formula, space group, theory, remark, ΔH_mix relative to HfCu (P4/nmm) and HfAg (P4/nmm) [meV/atom]
orthorhombic Hf6CuAg5, Cmm2, r2SCAN+rVV10+SOC, doubtful: it includes the strain energy of another functional's geometry, 13.29
orthorhombic Hf3Cu2Ag, Cmm2, optB88-vdW, doubtful: it includes the strain energy of another functional's geometry, 18.04